Calculated properties

Pt8GaAs (P4/m) / r2SCAN+rVV10 / crystal density 18.51 g/cm3 / E$_{hull}$ (compound itself excluded from the hull) 178 meV per atom / atomisation energy per atom 5.61 eV atom⁻¹ / DOS at the Fermi level 1.05 per eV per atom
CsSc$_{4}$FeOsTe$_{2}$ (Pmm2) / r2SCAN meta-GGA / G-modulus 26 GPa / elastic modulus (E) 64 GPa
NaReO$_{4}$ (I4$_{1}$/a) / r2SCAN+rVV10 / magnetic moment 0.00 μB/atom
Ga(OH)$_{2}$Cl (P1) / HSE06 hybrid DFT / computed smallest direct gap 4.82 eV / computed fundamental gap including spin–orbit effects 4.78 eV
HfTiFe$_{2}$ (P4/mmm) / DFT (PBEsol) / bulk modulus B 196 GPa
Ca$_{2}$Th$_{2}$C$_{5}$ (Pbam) / r2SCAN meta-GGA / magnetic moment 0.00 μB/atom
NaLiSn$_{2}$N$_{2}$ (Pm) / r2SCAN+rVV10 / magnetic moment 0.00 μB/atom
La5Al3Ti3O18 (C2/m) / HSE06 hybrid DFT / mean atomic volume 11.6 Å3/atom